First-principles data

formula & system & functional & remark & result \\
\hline
gaseous WHCl4 & name: tetrachlorohydridotungsten & ωB97M-V//ωB97X-D3(BJ) & - & change in the cation's energy on relaxing from the neutral's geometry -0.25 eV; change in the anion's energy on relaxing from the neutral's geometry -0.63 eV \\
gaseous LaH & name: lanthanum monohydride & ωB97M-V//ωB97X-D3(BJ) & spin-contaminated; not a one-electron transition, so may not be a spectrum's first strong band & change in the cation's energy on relaxing from the neutral's geometry -0.01 eV \\
gaseous SnMeCl & name: chloro(methyl)tin & ωB97M-V//ωB97X-D3(BJ) & - & change in the cation's energy on relaxing from the neutral's geometry -0.27 eV; change in the anion's energy on relaxing from the neutral's geometry -0.15 eV \\
gaseous AgH & name: silver monohydride & ωB97M-V//ωB97X-D3(BJ) & - & change in the cation's energy on relaxing from the neutral's geometry -0.01 eV; change in the anion's energy on relaxing from the neutral's geometry -0.04 eV \\
gaseous TeEt2 & name: diethyltellurium & ωB97M-V//ωB97X-D3(BJ) & - & change in the cation's energy on relaxing from the neutral's geometry -0.03 eV \\
gaseous Si2H4 & name: disilene & ωB97M-V//ωB97X-D3(BJ) & - & change in the cation's energy on relaxing from the neutral's geometry -0.14 eV \\
gaseous IrCp(N2) & name: (cyclopentadienyl)(dinitrogen)iridium & ωB97M-V//ωB97X-D3(BJ) & - & change in the cation's energy on relaxing from the neutral's geometry -0.29 eV; change in the anion's energy on relaxing from the neutral's geometry -0.18 eV \\
gaseous ZrH3 & name: zirconium trihydride & ωB97M-V//ωB97X-D3(BJ) & - & change in the cation's energy on relaxing from the neutral's geometry -0.28 eV \\
gaseous PH2(tBu) & name: (tert-butyl)phosphine & ωB97M-V//ωB97X-D3(BJ) & - & change in the cation's energy on relaxing from the neutral's geometry -0.62 eV \\
gaseous V(NH2)2 & name: diamidovanadium & ωB97M-V//ωB97X-D3(BJ) & - & change in the cation's energy on relaxing from the neutral's geometry -0.31 eV \\
gaseous B(vinyl) & name: vinylboron & ωB97M-V//ωB97X-D3(BJ) & - & change in the cation's energy on relaxing from the neutral's geometry -0.12 eV; change in the anion's energy on relaxing from the neutral's geometry -0.29 eV \\
gaseous ZrCpBr2 & name: dibromo(cyclopentadienyl)zirconium & ωB97M-V//ωB97X-D3(BJ) & - & change in the cation's energy on relaxing from the neutral's geometry -0.07 eV \\